compound, symmetry, case, functional, remark, highest phonon wavenumber at q = 0 (without LO–TO splitting) [cm^-1]
NiPdAg2O4, P2/m, "biaxial ε_∥ = -1%, (001) plane", PBEsol, without LO-TO splitting, 641
Cr2Mn3Al, P4/mmm, "biaxial ε_∥ = +3%, (001) plane", PBEsol, without LO-TO splitting, 379
Cd2Br3Cl3, C2, at 0.5 GPa, PBEsol, without LO-TO splitting, 262
CaZrNb2B8, Immm, -, PBEsol, without LO-TO splitting, 798
Al4PAs3, I-42m, -, GFN1-xTB (tight binding), without LO-TO splitting, 396
Mg2Co3Ga, R-3m, "biaxial ε_∥ = -2%, (0001) plane", SevenNet-l3i5 (machine-learned potential), without LO-TO splitting, 328
SrMgS2O8, R-3, -, r²SCAN, without LO-TO splitting, 1178
Sr2SCl2, P-3m1, on the lattice of Ca2SCl2, optB88-vdW, without LO-TO splitting, 279
Sr3AsBr3, Pm-3m, -, HSE06, without LO-TO splitting, 147
La2PtAuZn4, Amm2, -, PBEsol, without LO-TO splitting, 190
Ti6Cd2Cu, Fmmm, uniaxial [010] strain of +2.25%, r²SCAN, without LO-TO splitting, 285
TlSrFCl2, P21/m, -, r2SCAN+rVV10, without LO-TO splitting, 337
V3NbRu2, P4/mmm, -, PBEsol, without LO-TO splitting, 294
Pb2GeSi7, Imm2, -, r²SCAN, without LO-TO splitting, 462
Sc6YBiO12, R-3, -, PBEsol, without LO-TO splitting, 617
Ag2TiCrS4, P2/m, -, r²SCAN, doubtful; without LO-TO splitting, 433